Simulation summary

Formula	Space group	Theory	Result
EuPO3F	P21/m	r2SCAN+rVV10	calculated band gap 1.26 eV
Cs2Pd3S4	Fmmm	r2SCAN+rVV10	ΔH_f -0.90 eV atom⁻¹
cubic cesium perchlorate	F-43m	HSE06	magnetization M 0.00 μB per atom
PbBiO2F	P-1	r2SCAN	density 8.71 g/cm3; energy relative to the most stable decomposition products 0 meV/atom; cohesive energy per atom 4.00 eV atom⁻¹